Simulation summary

Calculations on glassy Ge$_{13}$S$_{49}$Se$_{27}$Te$_{11}$ with r²SCAN+rVV10 (remark: a learned potential made the glass; this method failed its lab check; its conductivities tend to be low) yield a thermal conductivity (Allen-Feldman, 300 K) of 0.130 W m-1 K-1 and a thermal diffusivity coefficient at 300 K of 0.101 mm²/s.

Calculations on amorphous Zr56P25Ir14Si5 with DFT-r2SCAN (remark: a learned potential made the glass) yield a harmonic vibrational heat capacity per unit mass at 100 K of 0.168 J/(g K), a harmonic vibrational heat capacity per unit mass at 150 K of 0.216 J/(g K), a harmonic vibrational heat capacity per unit mass at 200 K of 0.241 J/(g K), a harmonic vibrational heat capacity per unit mass at 250 K of 0.256 J/(g K), a harmonic vibrational heat capacity per unit mass at 300 K of 0.264 J/(g K) and a harmonic vibrational heat capacity per unit mass at 400 K of 0.273 J/(g K).

With r²SCAN+rVV10, we obtain for glassy 44.9Ga$_{2}$O$_{3}$-55.1ZnO (mol%) (remark: a learned potential made the glass) a harmonic vibrational heat capacity per unit mass at 100 K of 0.220 J/(g K), a harmonic vibrational heat capacity per unit mass at 150 K of 0.318 J/(g K), a harmonic vibrational heat capacity per unit mass at 200 K of 0.393 J/(g K), a harmonic vibrational heat capacity per unit mass at 250 K of 0.450 J/(g K), a harmonic vibrational heat capacity per unit mass at 300 K of 0.493 J/(g K) and a harmonic vibrational heat capacity per unit mass at 400 K of 0.547 J/(g K).

Calculations on glassy 31Ta$_{2}$O$_{5}$-24Al$_{2}$O$_{3}$-45HfO$_{2}$ (mol%) with r²SCAN+rVV10 (remark: a learned potential made the glass; this method failed its lab check; its conductivities tend to be low) yield a thermal conductivity (Allen-Feldman, 300 K) of 0.743 W m-1 K-1 and a thermal diffusivity coefficient at 300 K of 0.315 mm²/s.

Calculations on glassy 77.2SiO$_{2}$-16.9CaO-5.8Al$_{2}$O$_{3}$ (mol%) with r²SCAN+rVV10 (remark: a learned potential made the glass; this method failed its lab check; its conductivities tend to be low) yield an Allen-Feldman thermal conductivity at 100 K of 0.435 W m-1 K-1, an Allen-Feldman thermal conductivity at 150 K of 0.599 W m-1 K-1, an Allen-Feldman thermal conductivity at 200 K of 0.712 W m-1 K-1, an Allen-Feldman thermal conductivity at 250 K of 0.794 W m-1 K-1, an Allen-Feldman thermal conductivity at 400 K of 0.939 W m-1 K-1 and an Allen-Feldman thermal conductivity at 500 K of 0.992 W m-1 K-1.

Calculations on amorphous Si62Al18P13Mg7 oxide with r²SCAN+rVV10 (remark: a learned potential made the glass) yield a mass per unit volume of 2.337 g/cm³, a Young's modulus E of 67.894 GPa, a ⟨CN_cation⟩ of 4.044, an average nearest-neighbor bond length of 1.662 Å and a formation energy of -2.919 eV atom⁻¹.

With r²SCAN with HSE06's shift, we obtain for glassy 33.3Ta$_{2}$O$_{5}$-34.7TiO$_{2}$-32HfO$_{2}$ (mol%) (remark: a learned potential made the glass) a computed band gap energy by the Tauc method of 4.360 eV and an index of refraction at 633 nm of 2.194.

Calculations on glassy 63HfO$_{2}$-27TiO$_{2}$-10SiO$_{2}$ (mol%) with DFT-r2SCAN (remark: a learned potential made the glass) yield a static relative permittivity of 18.365.

Calculations on glassy 63.4SiO$_{2}$–36.6SrO (mol%) with r²SCAN+rVV10 (remark: a learned potential made the glass) yield a volumetric mass density of 3.25 g/cm³.

Calculations on glassy As$_{47}$Ge$_{9}$Te$_{44}$ with r²SCAN+rVV10 (remark: a learned potential made the glass) yield an average BEC of As of 0.43 e, an average BEC of Ge of 1.98 e and an average BEC of Te of -0.87 e.

Calculations on amorphous In19Sb19Ge13Se49 with r²SCAN with HSE06's shift (remark: a learned potential made the glass) yield an index of refraction at 1550 nm of 3.921.

Calculations on glassy Ge$_{47}$In$_{13}$Te$_{40}$ with r²SCAN with HSE06's shift (remark: a learned potential made the glass) yield an index of refraction at 1550 nm of 4.769.

Calculations on glassy Sb$_{34}$Ge$_{17}$Se$_{49}$ with r²SCAN with HSE06's shift (remark: a learned potential made the glass) yield an index of refraction at 1550 nm of 3.818.

With r²SCAN+rVV10, we obtain for glassy Ge$_{6}$Se$_{57}$Te$_{37}$ (remark: a learned potential made the glass) a harmonic vibrational heat capacity per unit mass at 500 K of 0.255 J/(g K) and a harmonic vibrational heat capacity per unit mass at 600 K of 0.256 J/(g K).

Calculations on amorphous Si51Sr30Al19 oxynitride with 19% N with r²SCAN+rVV10 (remark: a learned potential made the glass) yield a Cahill-Pohl minimum thermal conductivity at 300 K of 1.0 W m-1 K-1, a high-temperature minimum thermal conductivity (Cahill model) of 1.2 W m-1 K-1, a longitudinal sound velocity v$_{l}$ of 5.72 km/s and a v$_{T}$ of 3.15 km/s.

Calculations on an I substitutional on O (I$_{O}$) in glassy Ga$_{40}$O$_{60}$ (site-to-site average) with DFT-r2SCAN (remark: the same calculation in HSE06 failed its lab check; a learned potential made the glass; only 2 of 6 sites gave a value) yield an E(+1/0) - E$_{VBM}$ of 3.18 eV and an acceptor ionization energy (0/-1) of 2.03 eV.